First-principles data

r2SCAN meta-GGA predicts that Ir3NiGe4 (space group Pm) has an absorption cross section per particle volume (C_abs/V) for a small sphere immersed in water, 400 to 700 nm of 12 μm²/μm³ and an absorption cross section per particle volume (C_abs/V) for a small sphere immersed in water, 700 to 1350 nm of 4.9 μm²/μm³.